* Pt₂VSe₄Te₂ in P-3m1, under an applied pressure of 2 GPa: vdW-DF-cx electronic density of states near the Fermi level (within about 0.2 eV) 0.486 states/eV per atom, spin polarization ratio near the Fermi energy 68.68 %, largest local magnetic moment (spin contribution) 1.689 Bohr magnetons